DFT results

ADP (ammonium dihydrogen phosphate) (I-42d) was studied in DFT (r2SCAN), where its mean atoms-in-molecules (AIM) basin volume for N equals 16.7 Å^3, its mean atoms-in-molecules (AIM) basin volume for H equals 2.1 Å^3, its mean atoms-in-molecules (AIM) basin volume for P equals 2.8 Å^3 and its mean atoms-in-molecules (AIM) basin volume for O equals 17.4 Å^3. Hf4ZrC4 (I4/m) was studied in DFT (r2SCAN), where its mean atoms-in-molecules (AIM) basin volume for Hf equals 13.1 Å^3, its mean atoms-in-molecules (AIM) basin volume for Zr equals 15.9 Å^3 and its mean atoms-in-molecules (AIM) basin volume for C equals 14.5 Å^3. Within r2SCAN+rVV10, CrPSe3 (P21/m) is found to have a mean atoms-in-molecules (AIM) basin volume for Cr of 10.8 Å^3, a mean atoms-in-molecules (AIM) basin volume for P of 16.8 Å^3 and a mean atoms-in-molecules (AIM) basin volume for Se of 28.1 Å^3. Ba8RhPtAg2 (P2/m) was studied in DFT (r2SCAN), where its mean atoms-in-molecules (AIM) basin volume for Ba equals 44.3 Å^3, its mean atoms-in-molecules (AIM) basin volume for Rh equals 47.9 Å^3, its mean atoms-in-molecules (AIM) basin volume for Pt equals 49.7 Å^3 and its mean atoms-in-molecules (AIM) basin volume for Ag equals 55.5 Å^3. C21H18Si (P-1) was studied in r2SCAN+rVV10, where its mean atoms-in-molecules (AIM) basin volume for Si equals 4.7 Å^3, its mean atoms-in-molecules (AIM) basin volume for C equals 12.3 Å^3 and its mean atoms-in-molecules (AIM) basin volume for H equals 6.6 Å^3. Within DFT (r2SCAN), Zr6RuZn5 (Cmmm) is found to have a mean atoms-in-molecules (AIM) basin volume for Zr of 16.0 Å^3, a mean atoms-in-molecules (AIM) basin volume for Ru of 24.9 Å^3 and a mean atoms-in-molecules (AIM) basin volume for Zn of 19.5 Å^3. ZrCoIn (P-62m) was studied in DFT (r2SCAN), where its mean atoms-in-molecules (AIM) basin volume for Zr equals 15.2 Å^3, its mean atoms-in-molecules (AIM) basin volume for Co equals 17.7 Å^3 and its mean atoms-in-molecules (AIM) basin volume for In equals 20.3 Å^3. Within r2SCAN+rVV10, CaBi3O4Br3 (I4mm) is found to have a mean atoms-in-molecules (AIM) basin volume for Ca of 12.6 Å^3, a mean atoms-in-molecules (AIM) basin volume for Bi of 19.7 Å^3, a mean atoms-in-molecules (AIM) basin volume for O of 12.9 Å^3 and a mean atoms-in-molecules (AIM) basin volume for Br of 31.9 Å^3. Within r2SCAN+rVV10, RbPtUTe3 (Cmcm) is found to have a mean atoms-in-molecules (AIM) basin volume for Rb of 27.9 Å^3, a mean atoms-in-molecules (AIM) basin volume for Pt of 25.3 Å^3, a mean atoms-in-molecules (AIM) basin volume for U of 21.4 Å^3 and a mean atoms-in-molecules (AIM) basin volume for Te of 39.1 Å^3. Within DFT (r2SCAN), Fe2P3Se (Pm) is found to have a mean atoms-in-molecules (AIM) basin volume for Fe of 9.8 Å^3, a mean atoms-in-molecules (AIM) basin volume for P of 15.2 Å^3 and a mean atoms-in-molecules (AIM) basin volume for Se of 17.2 Å^3. Within r2SCAN+rVV10, C10H13N3O (P-1) is found to have a mean atoms-in-molecules (AIM) basin volume for C of 8.0 Å^3, a mean atoms-in-molecules (AIM) basin volume for H of 6.3 Å^3, a mean atoms-in-molecules (AIM) basin volume for O of 13.4 Å^3 and a mean atoms-in-molecules (AIM) basin volume for N of 17.2 Å^3. Within r2SCAN+U, manganese metavanadate (MnV2O6) (C2/m) is found to have a mean atoms-in-molecules (AIM) basin volume for Mn of 9.9 Å^3, a mean atoms-in-molecules (AIM) basin volume for V of 7.2 Å^3 and a mean atoms-in-molecules (AIM) basin volume for O of 15.3 Å^3.